Calculated properties

When H_i in the interface region of Al2O3 on In-terminated InP(001) (0.3 Å into the InP from interface 2, the lower cation-terminated (001) face of InP against Al2O3, bonded to 1 O at charge +1, bonded to 1 O at charge -1) is calculated with HISS (remark: one site in one model; one charge is only metastable; includes a wider rearrangement of the stack; the H stays a proton, with its electrons on the stack's own atoms; the same calculation in HSE06 missed its lab check), the +1/0 CTL relative to the InP VBM is 1.91 eV.